Computed values

clean Rh(111) surface, Si atom (in C2H6Si; bonded to 2 C, and to 3 Rh of the surface) of reacted SiMe3Cl (split into C2H6Si (on Rh), CH3 (on Rh) and Cl (on Rh)), 1.01 nm⁻² coverage by RPBE ΔSCF on r²SCAN+rVV10 geometries (remark: its lab check passed, but had no case like this; other products may be lower) → core-level Si 2p3/2 binding energy (from the Fermi level, calibrated to one measured line) 99.30 eV
clean Mo(110) surface, reaction AlMe2(OiPr) → AlMe(OiPr)* + Me* (AlMe2(OiPr) = isopropoxodimethylaluminium), supercell area of 1.12 nm² by rev-vdW-DF2//r²SCAN+rVV10 (remark: r2SCAN+rVV10 missed its lab check on barriers; a higher saddle may lie on the way) → transition-state energy (relative to the separated reactants) -2.61 eV, largest barrier from a minimum on the path itself 0.07 eV
4H-SiC, interstitial Ru atom (Ru_{i}), chemical potentials referenced to the elemental phases by r²SCAN with HSE06 band edges (remark: a lower state may be missing; not checked against measurements) → formation energy with Fermi level in mid gap 7.22 eV, most stable charge with Fermi level in mid gap 2 e
addition of one C6H4N3⁻ ligand to [Ag(H2O)5]⁺ in water to form neutral [Ag(C6H4N3)(H2O)] with loss of 4 H2O, ligand, in any protonation state: benzotriazole by DLPNO-CCSD(T)/CBS//B3LYP-D4 plus ωB97M-V/SMD solvation with no outer waters (remark: the same calculation in ωB97M-V/SMD missed its lab check; the method's mean absolute error on like measurements is 9.5 log units; a structure keeps a stray imaginary mode) → log10 of the binding constant at 25 °C 13.3